First-principles data

Formula, Space group, System, Method, Remark, Result
InGaZnO4 (indium gallium zinc oxide), No. 10, "complex of F in an interstitial position and a Li substitutional on Zn, ordered cations, spin moment of 4 μB in the +2 charge state and 3 μB in the +1 charge state", DD-r2SCAN + one-dimensional multiphonon theory with HSE06 coupling, "the same atoms are lower as another defect; from an extrapolated curve; such values missed their lab check badly, and real capture can be far faster", "direct NMP hole capture cross section, 300 K, charge state +1 3e-18 cm²"
H–Ge(111) (one H on each surface Ge), -, "ordered monolayer of the alkene C10H20 (Ge-H* + R-CH=CH2 → Ge-CH2CH2R*, R = octyl), packing density 3.61 molecules/nm², 1 per supercell", BEEF-vdW on rev-vdW-DF2 geometries, not checked against measurements, reaction energy per molecule relative to the uncoated surface and gas-phase molecules (negative = favorable) -1.58 eV
amorphous indium-gallium oxide (1:1 In:Ga), -, "Ga atom (bonded to 5 O; 2.50 Å from the defect) at interstitial H (charge +1; as a hydroxyl; nearest metals In at 2.4 Å, Ga at 2.4 Å, Ga at 2.5 Å, In at 2.6 Å and In at 3.8 Å)", HSE06 on r2SCAN geometries, such values missed their lab check; a learned potential made the glass, C_Q (e²qQ/h) of ⁷¹Ga 12.0 MHz
3C-SiC, -, "Mn in an interstitial position, net charge: +2, unpaired electrons: 5, free-carrier scattering omitted", HSE06 (partly with r2SCAN force constants) + T-matrix and Boltzmann transport, the same calculation in r2SCAN missed its lab check on dopants that give free carriers; the defect's scattering is probably a little low; leaves out scattering by the defect's spin or reorientation; may not be converged in the phonon mesh, defect density threshold for 10% suppression of κ_ph at room temperature 3.6e+18 per cm³; defect density threshold for 50% suppression of κ_ph at room temperature 5.9e+19 per cm³
clean Ta(110) single-crystal surface, -, "ordered monolayer of the carboxylic acid C12H22O2 (R-COOH → RCOO* + ½ H2, R = undec-10-enyl), packing density 4.35 molecules/nm², 1 per supercell", rev-vdW-DF2, "a carboxylate has bent over, and binds through its carbon too", "number of gauche torsions along the tails, N_g 0 per cell; average number of molecule–surface bonds 9 per molecule; mean O_ads–Ta_surf bond length 2.32 Å; mean C_ads–Ta_surf bond length 2.50 Å"
"Ga_Zn-doped Zn2SnO4 (P4122) at 12.5% site fraction, 3.1×10²¹ Ga/cm³", -, "dopants: neutral and periodic, site neighbors: 6 O, lattice: undoped r2SCAN, site symmetry: 2, SOC: off", HSE06 on r2SCAN geometries, "this method missed its lab check; another form is close in energy, and other methods may prefer it", "optical effective mass along the c axis (undoped host, rigid bands, same electron concentration) 0.556 mₑ; free-carrier optical mass for light polarized perpendicular to c (rigid-band host, equal electron concentration) 0.573 mₑ"
GaAs (gallium arsenide), -, "complex of a vacant Ga site and a B substitutional on Ga, charge -1, Cs symmetry, local vibrational mode: the 2nd highest of 3", r²SCAN, -, ¹¹B→¹⁰B isotope shift of the harmonic frequency for the defect's B atom 21.6 cm⁻¹
"NH2/H-terminated AlN(10-10) (one NH2 on each top-layer Al, one H on each top-layer N)", -, "Cl atom (in Cl3Si; bonded to Si; Cl-Si 2.21 Å) of the adsorbed product of the step N-H* + SiCl4 → N-SiCl3* + HCl, adsorbed at a surface density of 1.08 × 10¹⁴ per cm²", r2SCAN ΔSCF on r2SCAN+rVV10 geometries, "its lab check passed, but had no case like this; the product may have lower forms", BE(Cl 2p3/2) relative to E_vac of the surface prior to adsorption (single-line experimental calibration) 202.11 eV
bixbyite In2O3, No. 206, "vanadium substitutional on In, charge 0, spin 1, on the In site with 6 O at a mean 2.19 Å, about C2 symmetry, nucleus: In with 6 O at 2.12 to 2.25 Å, 3.35 Å from the atom with the most spin, mean of 2 alike", r2SCAN on HSE06 geometries, -, e²Qq/h of ¹¹⁵In -101 MHz; local spin population from Voronoi analysis 0.004 electrons
amorphous SiO2 with 4.1 OH per nm², -, "band of the Si-O stretch of OH bonded to Si (mixed with the bend of OH bonded to Si; motion of the slab's own bonds; the higher in wavenumber of 2 such; one mode per cell) at the reacting site after the step O-H* + O-MoCl4* → (O)2MoCl3* + HCl (earlier: MoCl5 binds at O-H and loses Cl as HCl), 1.5 nm² cell", PBEsol, "such values missed their lab check in r2SCAN+rVV10; one small patch, and a learned potential made the glass; another conformer than in r2SCAN+rVV10; the product may have lower forms", harmonic normal-mode frequency 1052 cm⁻¹
Mo, Im-3m, "ordered alloy with Ni on 1 of 16 Mo sites, neutral Mo15Ni cell of symmetry Pm-3m, in tension along [100], other stresses relaxed", r²SCAN, -, tensile Cauchy stress σ at a strain of 12.5% 25.4 GPa; tensile Cauchy stress σ at a strain of 13.8% 24.7 GPa; tensile Cauchy stress σ at a strain of 15% 23.8 GPa
beta-Si3N4, P63/m, "O on N's site next to interstitial H, on the N site with 3 Si neighbours at a mean 1.73 Å, net spin 0 μB at charge +2 and 1 μB at charge +1", HSE06, one charge is never the lowest (negative U); the pair isn't bound at some charges; such energies were too low in their lab check, "vertical optical transition energy for electron ionization at q = +1 3.77 eV; vertical luminescence energy for valence-band hole capture, initial defect charge +1 2.00 eV"
ionization of [Sn(C2H4NO2)(OH)3(H2O)] in water to its conjugate base [Sn(C2H4NO2)(OH)4]⁻ and H⁺, -, "ligand, in any protonation state: glycinate", r2SCAN-D4/SMD//B3LYP-D4 with 12 explicit outer waters, the same calculation in ωB97M-V/SMD missed its lab check; the method's mean absolute error on like measurements is 2.6 log units, pKa value at 25 °C 3.4
Si–Ge bond cleavage in Si(OH)3-GeH3 (a cluster model of SiGe) by HF together with H3O⁺ in aqueous solution, -, "reactants plus 3 explicit H2O, preformed etchant complex conc. 1 M, associative mechanism", PBE0-D3(BJ)/SMD//B3LYP-D4, this method missed its lab check, "Gibbs energy change ΔG for forming the prereaction complex from the separated reactants at 25 °C 16.5 kJ/mol; free energy of TS1 with respect to the isolated reactants at 25 °C (Si–F formation with 2 H transfers) 67.1 kJ/mol; free energy of intermediate 1 (adduct) at 25 °C with respect to the separated reactants 48.7 kJ/mol; ΔG‡(TS2) with respect to the separated reactants for Si–Ge bond scission at 25 °C 78.3 kJ/mol; ΔG(separated reactants → Int2) at 25 °C, with the bond cleaved and a new substituent on the central atom 64.2 kJ/mol; relative free energy of the product complex (PC) at 25 °C, with the sum of the isolated reactants set to zero -82.6 kJ/mol"
gaseous AlCl2(NiPr2), -, name: dichloro(diisopropylamido)aluminium, binary-encounter-Bethe (BEB) theory on G0W0 levels//ωB97X-D3(BJ), not checked against measurements, electron impact energy at maximum σ_ion 71 eV
monoclinic Ga2O3, -, "native O interstitial, net spin moment: 1 μB for charge +1, 0 μB for charge 0", r²SCAN, this method missed its lab check, (+/0) level relative to the valence band maximum 0.64 eV; (+/0) level's depth below the conduction band minimum 2.38 eV
N on Si's site near the interface of pseudomorphic Si0.75Ge0.25 on Si(001), -, "7.2 Å deep in Si, measured from interface 1", HSE06, one site in one model; shallow levels aren't counted, thermodynamically stable charge state for E_F at the Si0.75Ge0.25 valence band maximum 1 e; charge state with the lowest formation energy for E_F at the CBM of Si0.75Ge0.25 -1 e
"breaking of the Si-O bond in a cluster model of SiO2, Si(OH)3-OSiH3, on reaction with HF2⁻ in the aqueous phase", -, "plus 6 explicit H2O, etchant conc. 1 M, proceeding associatively", B3LYP-D4/C-PCM, this method missed its lab check, ΔG at 25 °C from the lower to the upper of the two points defining the ωB97M-V barrier 52.0 kJ/mol
IrSi (iridium silicide), No. 62, "interstitial Cl (Cl_i) diffusion, along [100], the slowest diffusion direction", RPBE + harmonic transition-state theory on rescaled r2SCAN geometries and vibrations, "not checked against measurements; the small cell strains the interstitial, raising its energy; the small cell strains the saddle, raising its energy; most of the impurity would be trapped at vacancies, so a measured diffusivity would be lower", "log10 diffusivity (m²/s, T = 100 °C) -22.5; log10 diffusivity (m²/s, T = 400 °C) -15.5; log10 diffusivity (m²/s, T = 800 °C) -12.3; activation energy for diffusion from the Arrhenius slope at 400 °C 1.16 eV; common logarithm of the diffusion frequency factor D₀ in m²/s at 400 °C -6.8"
"bare tetragonal SrTiO3(001), TiO2-ended", -, "ordered monolayer of the sulfonic acid C18H38O3S (R-SO3H → RSO3* + H*, R = octadecyl, H* on a surface anion), 4.95 molecules per nm², 3 per cell", r2SCAN+rVV10 on rev-vdW-DF2 geometries, this kind of calculation missed its lab check; such changes were mostly too negative, "surface-dipole contribution to the work function change on coating (vacuum-level step, no band bending) -0.28 eV"
N2H4* → 2 NH2* at an Ir(211) surface covered beforehand by 1.6 (EtCp) per square nanometre, -, surface cell area 1.82 nm², harmonic transition-state theory on optB88-vdW//rev-vdW-DF2, the same calculation in rev-vdW-DF2 missed its lab check on clean surfaces' barriers, "decadic logarithm of the forward rate coefficient in s⁻¹ at 200 °C 12.2; decadic logarithm of the forward rate coefficient in s⁻¹ at 300 °C 12.4; decadic logarithm of the forward rate coefficient in s⁻¹ at 400 °C 12.6; log10 of the reverse rate constant in s⁻¹ at 300 °C, per site at unit coverages -10.0"
"anatase TiO2:H (I41/amd) with H_O on 3.12% of O sites, 1.8×10²¹ cm⁻³", -, "periodic neutral impurities, r2SCAN lattice of the undoped host, spin-orbit coupling neglected", TASK on r2SCAN geometries, the same calculation in HSE06 missed its lab check; the Fermi level is uncertain, E_F − E_V 3.589 eV
layered hexagonal (held flat) ZnS with Ca on 25% of the cation sites, -, "stress-free, one quasi-random Zn36Ca12S48 cell", r2SCAN+rVV10, -, cell volume normalised by the number of cation sites 42.37 Å3; unit-cell c/a ratio 1.380
H2 adsorbed on Al-terminated Al3Ta(110) precovered with 15.8 Ta per nm², -, 1.4 nm² cell, optB88-vdW//rev-vdW-DF2, the same calculation in rev-vdW-DF2 missed its lab check on clean surfaces; an adsorbed state may be short-lived; it may split as it lands; it binds differently on the clean surface, adsorption energy penalty vs. the clean surface (positive = weaker binding) -0.31 eV
intermetallic Cu3Al, No. 59, "freestanding nanowire (growth direction [100], diameter 0.94 nm), a shorter than b, 24 atoms per repeat, as Al6Cu18", PBEsol on rescaled r2SCAN geometries, -, "electronic density of states at the Fermi energy, N(E_F) 0.323 states/(eV atom)"
transition state for conversion of RhF6 and CH3CH2OH into Rh(CH3CH2O)F5 and HF by homogeneous vapor-phase protonolysis, -, "doublet (S = 1/2) path, step 1 of 2", ωB97X-D3(BJ), spin-contaminated, length of the Rh–F bond that is cleaved in the reaction 1.86 Å; MBO(Rh–F) for the bond broken during the reaction 0.74; length of the H–O bond that is cleaved in the reaction 1.00 Å; MBO(H–O) for the bond broken during the reaction 0.85; rhodium–oxygen distance for the bond that the reaction forms 3.24 Å; Mayer bond order of the Rh–O bond formed in the reaction 0.00
"CH4 adsorbed on GaN(0001), with H on three in four of the top Ga atoms", -, "coverage 0.95 per nm², intact", ωB97M-V//r2SCAN+rVV10, not checked against measurements; the slab has an unscreened polarization field, adsorbate binding energy E_b (more negative = stronger binding) -0.41 eV
HfZrO4, P21, "Rh on Zr's site, an ordered alloy", r²SCAN, -, nearest-neighbor Rh-O distance (charge state +2) 1.88 Å; off-centre displacement of the Rh atom at charge +2 0.33 Å; nearest-neighbor Rh-O distance (charge state -1) 2.02 Å; off-centre displacement of the Rh atom at charge -1 0.36 Å; nearest-neighbor Rh-O distance (charge state -2) 2.07 Å; off-centre displacement of the Rh atom at charge -2 0.36 Å
ferroelectric orthorhombic HfO2, -, "complex of a Zr substitutional on Hf and a Ti substitutional on Hf, charge +1, spin 1/2, about C1 symmetry, nucleus: Hf with 7 O at 2.02 to 2.22 Å, 3.16 Å from the atom with the most spin", DD-PBE0 on HSE06 geometries, "a lower, rearranged state exists; the electron may be partly the host's own", local spin population from Voronoi analysis -0.005 electrons
Ag diffusion along the coincidence interface of Cu(111) with Ta-terminated trigonal Ta2N(0001), -, "matched at 13:9 surface cells, rotated by 13.9°, Ta2N strained by -1.2% and -1.2%", r²SCAN, this method missed its lab check; an idealized interface, migration energy of the substitutional silver–copper vacancy complex along [-101] 1.44 eV; migration energy of the substitutional silver–copper vacancy complex along [1-21] 1.44 eV
gaseous Mn(tmeda)(C4H14NSi2)2 (C4H14NSi2 has SMILES C[SiH](C)[N-][SiH](C)C), -, corresponding to the crystal of space group P21/c with a primitive cell of 4 formula units, rev-vdW-DF2, -, total dipole moment 5.97 D; average Mn–N bond length 2.169 Å
NbB2 (niobium boride), No. 191, "vacancy-assisted Sc migration, substitutional on the Nb site, paired with V_Nb", RPBE on r2SCAN geometries, the same calculation in r2SCAN missed its lab check, activation energy of diffusion at a fixed vacancy concentration 6.00 eV